Simulation summary

isotropic Eliashberg theory in r²SCAN run on Si2B in I4_1/amd, tetragonal, spin-orbit: if heavy finished: isotropic Eliashberg Tc (r2SCAN, SOC-corrected where applicable) = 0.8 K
isotropic Eliashberg theory in r²SCAN run on Mo4BP3 in P6_3/mmc, hexagonal, spin-orbit: if heavy finished: isotropic Eliashberg Tc (r2SCAN, SOC-corrected where applicable) = 3.6 K
isotropic Eliashberg theory in r²SCAN run on Sc3ZnO in Pm-3m, cubic, spin-orbit: if heavy finished: isotropic Eliashberg Tc (r2SCAN, SOC-corrected where applicable) = 0.0 K
Eliashberg theory (on r²SCAN's linear response, with PBEsol's spin-orbit correction) run on NiAs-type ScTe, spin-orbit: if heavy finished: isotropic Eliashberg Tc (r2SCAN, SOC-corrected where applicable) = 0.0 K, anisotropic Eliashberg Tc (r2SCAN, with any spin-orbit correction) = 0.0 K, r2SCAN electron-phonon coupling constant λ including any spin-orbit correction = 0.34, logarithmic average phonon frequency ω_log in r2SCAN, including any spin-orbit correction = 14.7 meV, γ (r2SCAN, with SOC correction if any) = 4.24 mJ/(mol K²), λep⟨(ħω)²⟩ in r²SCAN, including any correction for spin–orbit coupling = 105 meV²
isotropic Eliashberg theory in r²SCAN run on YSc2Zr2N5 in C2/m, monoclinic finished: isotropic Eliashberg Tc (r2SCAN, SOC-corrected where applicable) = 1.0 K
isotropic Eliashberg theory in r²SCAN run on CoRu3B6 in P3m1, trigonal, spin-orbit: if heavy finished: isotropic Eliashberg Tc (r2SCAN, SOC-corrected where applicable) = 0.0 K
isotropic Eliashberg theory in r²SCAN run on Li2Nb5Pd in P4/nmm, tetragonal, spin-orbit: if heavy finished: isotropic Eliashberg Tc (r2SCAN, SOC-corrected where applicable) = 8.9 K
isotropic Eliashberg theory in r²SCAN run on rock-salt ScSe, spin-orbit: if heavy finished: isotropic Eliashberg Tc (r2SCAN, SOC-corrected where applicable) = 10.1 K
isotropic Eliashberg theory in r²SCAN run on NiAlSi in F-43m, cubic, spin-orbit: if heavy finished: isotropic Eliashberg Tc (r2SCAN, SOC-corrected where applicable) = 0.2 K
Eliashberg theory (on r²SCAN's linear response, with PBEsol's spin-orbit correction) run on TaNb2Sn in P4_2/mmc, tetragonal, spin-orbit: if heavy finished: isotropic Eliashberg Tc (r2SCAN, SOC-corrected where applicable) = 13.3 K, anisotropic Eliashberg Tc (r2SCAN, with any spin-orbit correction) = 14.4 K, electron-phonon coupling constant λ = 1.28, ω_log = 12.7 meV, γ (r2SCAN, with SOC correction if any) = 24.20 mJ/(mol K²), clean-limit London penetration depth (r2SCAN, with any spin-orbit correction) = 91 nm
isotropic Eliashberg theory in r²SCAN run on NaLiC12 in P-6m2, hexagonal, spin-orbit: if heavy finished: isotropic Eliashberg Tc (r2SCAN, SOC-corrected where applicable) = 0.9 K
isotropic Eliashberg theory in r²SCAN run on orthorhombic MoB, spin-orbit: if heavy finished: isotropic Eliashberg Tc (r2SCAN, SOC-corrected where applicable) = 4.3 K
isotropic Eliashberg theory in r²SCAN run on Heusler Ru2TiAl in Fm-3m, cubic, spin-orbit: if heavy finished: isotropic Eliashberg Tc (r2SCAN, SOC-corrected where applicable) = 1.8 K
Eliashberg theory (on r²SCAN's linear response, with PBEsol's spin-orbit correction) run on Hf4MoN2 in I4/mmm, tetragonal, spin-orbit: if heavy finished: isotropic Eliashberg Tc (r2SCAN, SOC-corrected where applicable) = 10.4 K, anisotropic Eliashberg Tc (r2SCAN, with any spin-orbit correction) = 12.1 K, r2SCAN electron-phonon coupling constant λ including any spin-orbit correction = 2.54, logarithmic average phonon frequency ω_log in r2SCAN, including any spin-orbit correction = 3.4 meV, γ (r2SCAN, with SOC correction if any) = 34.61 mJ/(mol K²), clean-limit London penetration depth (r2SCAN, with any spin-orbit correction) = 85 nm
isotropic Eliashberg theory in r²SCAN run on YNiBe2 in R-3m, spin-orbit: if heavy finished: isotropic Eliashberg Tc (r2SCAN, SOC-corrected where applicable) = 1.4 K
isotropic Eliashberg theory in r²SCAN run on YTc2Si in Cmcm, orthorhombic, spin-orbit: if heavy finished: isotropic Eliashberg Tc (r2SCAN, SOC-corrected where applicable) = 0.4 K